Computed values

Within PBEsol, the (101̄0) SrRuGe₃ surface [No. 194] (t_film = 10.6 Å) is found to have a density of states N(E) averaged over approximately E_F ± 0.2 eV of 0.641 states/eV per atom. The (010) surface of LaSc2Ga4 [Immm] (8.3 Å film) was studied in SG4, where its density of states N(E) averaged over approximately E_F ± 0.2 eV equals 0.913 states/eV per atom. Within optB86b-vdW, a (100)-oriented slab of YPd₂Si₂ (~8 Å thick) (remark: doubtful) is found to have a density of states N(E) averaged over approximately E_F ± 0.2 eV of 0.588 states/eV per atom. Within AM05, a (001)-oriented slab of Fe₄Al₃ (around 10 Å thick, {100} surface in the parent cubic setting, substitutional In on the outermost Al sites) is found to have a density of states N(E) averaged over approximately E_F ± 0.2 eV of 0.753 states/eV per atom, a spin polarization near the Fermi level of -31.33 % and a largest single-site spin moment (m_max) of 2.323 Bohr magnetons. A (101̄1)-oriented slab of Pt₂Sn₅ (t ≈ 8 Å, outermost Sn atoms replaced with Ga) was studied in SG4, where its density of states N(E) averaged over approximately E_F ± 0.2 eV equals 0.521 states/eV per atom. A two-dimensional (2D) nanosheet of V₃CrSe₈ [No. 166] (2 ML) was studied in r2SCAN+rVV10, where its density of states N(E) averaged over approximately E_F ± 0.2 eV equals 0.517 states/eV per atom, its spin polarization near the Fermi level equals 80.96 % and its largest single-site spin moment (m_max) equals 2.791 Bohr magnetons. Within MS-PBEl, fluorite protactinium dioxide is found to have a density of states N(E) averaged over approximately E_F ± 0.2 eV of 0.924 states/eV per atom and an avg. Fermi velocity v_F of 1.924 10⁵ m/s. PdAuSb₂ [No. 164] was studied in MS-B86bl, where its density of states N(E) averaged over approximately E_F ± 0.2 eV equals 0.412 states/eV per atom and its avg. Fermi velocity v_F equals 7.637 10⁵ m/s.